{"compound": "Ag₄I₃Cl", "space_group": "Pm3̄m, no. 221", "method": "GGA-PBEsol", "remark": "doubtful: the cell and its end members may not have kept one structure", "energy of mixing from AgCl and AgI in the Fm-3m structure [meV/atom]": 16.49}
{"compound": "Ag2ICl", "space_group": "P4/mmm", "method": "r²SCAN+D3(BJ)", "remark": "doubtful: the cell and its end members may not have kept one structure", "energy of mixing from AgCl and AgI in the Fm-3m structure [meV/atom]": 26.31}